Computed values

Formula & Space group & Case & Theory & Remark & Result \\
\hline
cubic Cu & Fm-3m, No. 225 & randomly distributed substitutional Zr on Cu sites, 2.9 per 100 lattice sites & r²SCAN on PBEsol geometries & - & rough share of the projected density of states at the Fermi level (on Cu) 91 %; rough share of the projected density of states at the Fermi level (on Zr) 9 % \\
cubic Ta & Im-3m, No. 229 & randomly distributed substitutional Mo on Ta sites, 12.0 per 100 lattice sites & r²SCAN on PBEsol geometries & - & rough share of the projected density of states at the Fermi level (on Ta) 92 %; rough share of the projected density of states at the Fermi level (on Mo) 8 % \\
orthorhombic YSi & Cmcm, No. 63 & anti-site disordering, long-range order parameter 0.75, where 1 is ordered and 0 random & r²SCAN on PBEsol geometries & the lattice partly rebuilt itself on relaxing; a cell changed shape, which a film might not allow & rough share of the projected density of states at the Fermi level (on Y) 87 %; rough share of the projected density of states at the Fermi level (on Si) 13 % \\
Os2Al3 & I4/mmm & antisite disorder, long-range order parameter 0.75, where 1 is ordered and 0 random, begun with parallel moments & PBEsol & - & rough share of the projected density of states at the Fermi level (on Al) 7 % \\
cubic Rh & Fm-3m, No. 225 & randomly distributed substitutional As on Rh sites, 2.9 per 100 lattice sites & r²SCAN on PBEsol geometries & - & rough share of the projected density of states at the Fermi level (on Rh) 100 %; rough share of the projected density of states at the Fermi level (on As) 0.0 % \\